Task: estimate the DFT-r2SCAN result for H3KSi (space group P21/m).
Answer: ⟨d⟩ from the K site to its 9 NNs 2.852 angstrom